DFT results

Calculations on the reaction Co(tmeda)Cl2(g) + 2/3 NH3(g) → Co(s) + CH3N(CH3)CHCHN(CH3)CH3(g) + H2(g) + 1/3 N2(g) + 2 HCl(g) (tmeda: tetramethylethylenediamine) with ωB97M(2) with measured sublimation enthalpies (remark: the same calculation in ωB97M-V missed its lab check) yield a reaction enthalpy at 298 K of 2.95 eV.
With RPBE//rev-vdW-DF2, we obtain for N2H4* on Ir(100) (remark: the same calculation in rev-vdW-DF2 missed its lab check on binding energies) a ΔG_ads (harmonic approximation, 200 °C, 10 Pa) of 0.30 eV, a ΔG_ads (harmonic approximation, 300 °C, 10 Pa) of 0.56 eV and a ΔG_ads (harmonic approximation, 400 °C, 10 Pa) of 0.82 eV.
Calculations on Cr_Hf in ordered Hf0.5Zr0.5O2 (Pc, no. 7) (polar orthorhombic phase, Hf and Zr in alternate (001) planes, charge -1, spin 3/2, about C1 symmetry, nucleus: O with 1 Cr at 2.05 Å, 1 Zr at 2.12 Å and 1 Hf at 2.13 Å, 2.05 Å from the atom with the most spin) with r2SCAN on HSE06 geometries yield a local spin population from Voronoi analysis of 0.020 electrons.
Calculations on the band of the symmetric Mo-C stretch of C bonded to three Mo, O and Ru (mixed with the antisymmetric Ru-C stretch of C bonded to three Mo, O and Ru; the lower in wavenumber of 2 such; one mode per cell) at the reacting site after the step Ru(dmbd)(CO)3 → Ru(dmbd)(CO)2* + CO* (dmbd = 2,3-dimethylbutadiene) on bare (110)-oriented Mo (simulation cell of 1.1 nm²) with PBEsol (remark: the product may have lower forms) yield an average bond length for the stretching mode of 2.199 Å.
With PBEsol on rescaled r2SCAN geometries, we obtain for interstitial Cl in Au (Fm-3m) (most stable site, Cl taken from Cl2 gas) (remark: not checked against measurements; the small cell strains the interstitial, raising its energy) a solution energy E_sol excluding zero-point energy of 3.34 eV and a ΔE_sol (with r2SCAN ZPE correction) of 3.37 eV.
With RPBE on rescaled rev-vdW-DF2 geometries, we obtain for subsurface interstitial O under the Si-terminated NbSi2(10-12) surface (the most weakly bound atom of an adsorbed layer of 9.8 O atoms/nm² (10 per cell), with the others left on the surface, most stable site 2.15 to 4.3 Å deep) (remark: the same calculation in rev-vdW-DF2 missed its lab check on pure metals; the layer reconstructs the surface, and other reconstructions may be lower; reference state: metastable, as a structure with one of the layer's atoms under the surface lies lower) an energy difference ΔE with respect to O at the surface adsorption site of 2.80 eV.
With r²SCAN, we obtain for N on O's site in monoclinic ZrO2 (P21/c) (on the O site with 3 Zr neighbours at a mean 2.09 Å, net spin 1 μB at charge +4 and 0 μB at charge +3, in a metastable form at charge +3) (remark: it has rearranged away from the named sites; one charge is never the lowest (negative U); the host also self-traps holes; from an extrapolated curve; such barriers missed their lab check, and real ones can be far lower) an E_b,p (classical, CC diagram, q = +3 before capture) of 0.06 eV and a Marcus activation energy for hole capture by the defect in charge state +3 of 0.05 eV.
With r²SCAN, we obtain for Ca-doped tetragonal (P42/nmc) ZrO2 with Ca on 6.25% of cation sites and compensating vacancies on 3.12% of O sites (coherent with the (111) plane of the polar phase at 0% biaxial strain, in its own most stable orientation, one SQS supercell (Zr30Ca2O62)) (remark: not checked against measurements; the tetragonal cell has distorted in this method) a shortest axis of the pseudocubic unit cell of 5.138 Å, an intermediate edge length of the pseudocubic cell of 5.140 Å and a maximum pseudocubic lattice parameter of 5.185 Å.